Computed values

At the PET-OMat-S (machine-learned potential) level, monoclinic GaNi$_{4}$Sc$_{4}$Si$_{3}$ in P2/m shows a G$_{H}$ of 74.91 GPa, a polycrystalline Young's modulus (Hill) of 186.8 GPa, a highest zone-center phonon frequency of the computed cell of 399.9 cm⁻¹, an energy relative to the composition-weighted average of ScNiGa and ScNiSi in their Imma forms of 2.601 meV atom⁻¹, a Poisson's ratio from the Hill-averaged bulk and shear moduli of 0.246 and a longitudinal acoustic velocity (polycrystalline average) of 6.407 km/s.
According to LDA, a neutral C interstitial in Y2Co3Ge in R-3m (24-atom cell) (remark: doubtful: the cells may be in different spin or electronic states, so their differences needn't come from the stated change) has a density of states N(E) averaged over approximately E$_{F}$ ± 0.4 eV of 0.972 states/eV per atom.
At the HSE06 level, trigonal CN$_{3}$VW$_{3}$(11-20) in P3m1 (film 4.3 angstroms in thickness) shows a theoretical band-gap energy of 0.00 eV.
According to PBEsol, monoclinic AlGa$_{4}$P$_{4}$Sb(0 1 0) in Cm (film 7.9 angstroms in thickness) has an ionization potential of 5.22 eV.
According to BEEF-vdW, the (010) surface of Zr2Ta3Ge4 in P21/c (13.9 Å film) has a theoretical band-gap energy of 0.00 eV.
At the r²SCAN level, monoclinic InNTi$_{3}$(0 1 0) in C2/m (film 4.1 angstroms in thickness) shows a mean distance to the closest neighbouring atom of 2.209 Å, a film thickness t from the outermost nuclear positions of 2.496 Å and a shortest interatomic distance of 2.031 Å.
According to PBEsol, orthorhombic AlCHfZr$_{2}$ in Cmc2$_{1}$ has a heat of formation of -0.64 eV atom⁻¹.
At the HSE06 level, antimony replacing tin (Sb$_{\mathrm{Sn}}$) (site 1 of 3) in monoclinic HfO$_{8}$Sn$_{3}$ in Cm (substitution level 1/9) shows a ΔE$_{sub}$ of 2.20 eV.
According to SevenNet-0 (machine-learned potential), Y3NiGa3Sn2 in P-62m has a minimum optical phonon frequency ω$_{min}$ at the Γ point (imaginary modes negative) of 55.64 cm⁻¹.
According to PBEsol, CaY2O4 in Fd-3m has a G$_{H}$ of 48.68 GPa, a polycrystalline Young's modulus (Hill) of 128.8 GPa, a c$_{11}$ of 166.2 GPa, a c$_{12}$ of 98.10 GPa, a c$_{44}$ of 61.87 GPa and a Poisson's ratio from the Hill-averaged bulk and shear moduli of 0.322.
At the PBEsol level, a neutral Co vacancy (site 2 of 5) in Mn2FeCo5B4 in Cm (36-atom cell) shows an average outward breathing displacement of the defect's nearest neighbours of -0.033 Å and a maximum atomic displacement in the host lattice of 0.086 Å.
At the PET-OMat-S (machine-learned potential) level, the (110) surface of Al2SiS in I-42d (11.7 Å film) shows a surface energy γ of 0.70 J/m².
According to r²SCAN, a neutral In vacancy in In2Au4SbBi in I4/mmm (32-atom cell) has an average outward breathing displacement of the defect's nearest neighbours of -0.616 Å and a maximum atomic displacement in the host lattice of 1.456 Å.
According to PET-OMat-S+D3(BJ) (machine-learned potential), monoclinic GaIn$_{3}$Se$_{3}$Te in Pm (remark: without LO-TO splitting) has an ω$_{max}$(Γ) of 247 cm⁻¹.
At the HSE06 level, tetragonal BCaRu$_{2}$Sn$_{2}$ in P4/mmm shows a cell volume per atom of 18.2 A^3/atom.
At the HSE06 level, rhombohedral As$_{3}$Cd$_{2}$KMg$_{2}$(11-20) in R-3m (film 11.0 angstroms in thickness) shows a mean distance to the closest neighbouring atom of 2.713 Å, a film thickness t from the outermost nuclear positions of 9.626 Å and a shortest interatomic distance of 2.537 Å.